DFT results

When TaCu5 [P4/mmm, tetragonal] is calculated with r2SCAN, the formation energy from the elements is 0.07 eV per atom. We ran HSE06 on AgAl6 [R-3m, rhombohedral] (remark: doubtful: it includes the strain energy of another functional's geometry) and found that its formation energy from the elements is -0.01 eV per atom. We ran r2SCAN+rVV10 on Ti6Pb2O [P-3m1, trigonal] and found that its formation energy from the elements is -0.81 eV per atom. We ran SevenNet-0 (machine-learned potential) on Li2BaMg2Si2 [R-3m, rhombohedral] and found that its formation energy from the elements is -0.32 eV per atom. When HfNi2B2 [I4/mmm, tetragonal] is calculated with PET-OMat-S (machine-learned potential), the formation energy from the elements is -0.64 eV per atom. When ordered WS0.75Te1.25 [Cm, monoclinic] is calculated with optPBE-vdW (remark: doubtful: it includes the strain energy of another functional's geometry), the formation energy from the elements is -0.33 eV per atom. When La4RuCu3 [Pmm2] is calculated with LDA (remark: doubtful: it includes the strain energy of another functional's geometry), the formation energy from the elements is -0.10 eV per atom. We ran N12 on CaMgNi2In4 [Amm2, orthorhombic] (remark: doubtful: it includes the strain energy of another functional's geometry) and found that its formation energy from the elements is -0.27 eV per atom. When MnCoFePt5Pd2Ni2 [Pm, monoclinic] is calculated with r2SCAN, the formation energy from the elements is -0.16 eV per atom. We ran OFR2 on Zr4GaSi [I422, tetragonal] and found that its formation energy from the elements is -0.65 eV per atom. When ScHf2N3 [P-3m1, trigonal] is calculated with r2SCAN-L (remark: doubtful: it includes the strain energy of another functional's geometry), the formation energy from the elements is -2.01 eV per atom. We ran WC on Ba2Ca2P2O [I4/mmm, tetragonal] (remark: doubtful: it includes the strain energy of another functional's geometry) and found that its formation energy from the elements is -1.72 eV per atom. We ran N12 on PbTi2SnO6 [Amm2, orthorhombic] and found that its formation energy from the elements is -2.29 eV per atom. We ran MACE-MPA-0 (machine-learned potential) on FeCo5 [P4/mmm, tetragonal] and found that its formation energy from the elements is 0.03 eV per atom. We ran r2SCAN+D3(BJ) on SbAs5S3Se6 [Cm, monoclinic] and found that its formation energy from the elements is -0.15 eV per atom. When Ca3Cu7MgZn [R3m, rhombohedral] is calculated with MACE-MPA-0 (machine-learned potential), the formation energy from the elements is -0.13 eV per atom.